In<sub>2</sub>Al<sub>4</sub>As<sub>3</sub>Sb<sub>3</sub> [P3m1, no. 156] was studied in DFT (r2SCAN), where its stiffness matrix element C33 equals 117.9 GPa, its stiffness matrix element C44 equals 28.42 GPa, its ν (Hill average) equals 0.266, its hardness (Vickers, empirical estimate) equals 4.892 GPa, its aggregate compressional wave velocity V<sub>P</sub> equals 4.704 km s⁻¹ and its polycrystalline transverse sound velocity equals 2.656 km s⁻¹.